Calculated properties

Calculations on Ga incorporated on the In sublattice adjacent to F at an interstitial site in bixbyite indium oxide in Ia3̄ (charge 0, spin 1/2, on the In site with 6 O at a mean 2.18 Å, about C1 symmetry, nucleus: In with 6 O at 2.13 to 2.24 Å, 3.47 Å from the atom with the most spin) with DFT-HSE06 yield a ¹¹⁵In nuclear quadrupole coupling constant of -112 MHz, a ηQ of 0.88, an integrated spin magnetization in the atom's Voronoi volume of -0.002 electrons, a PAW-sphere s spin population of the atom of -0.001 electrons and a PAW-sphere p spin population of the atom of -0.001 electrons.